[HISS] Si on Hf's site near the interface of monoclinic HfO2(001) on amorphous SiO2, 5.8 Å into the monoclinic HfO2 from interface 1, at a site bonded to 7 O (remark: one site in one model; the same calculation in HSE06 missed its lab check): transition level above valence band of monoclinic HfO2 (0/-1) = 5.58 eV, transition level above valence band of monoclinic HfO2 (-1/-2) = 5.79 eV